First-principles data

| formula | space group | system | theory | remark | result |
|---|---|---|---|---|---|
| polar orthorhombic HfO2 | No. 29 | substitutional Al impurity at the Hf site paired with a substitutional Sr impurity at the Hf site | PBE0 | the host may rearrange around Al_Hf–Sr_Hf(-1) | pair binding energy for Al_Hf′ + Sr_Hf^× -> (Al_Hf–Sr_Hf)′ (positive = bound) 1.49 eV |
| Na5Nd4Si4O16F | No. 82 | Na vacancy defect, Wyckoff site 2a, x = 0, y = 0, z = 0 | r²SCAN with HSE06 band edges | further charges may be stable | full width at half maximum of the emission band at 300 K for electron capture at charge 0 0.75 eV |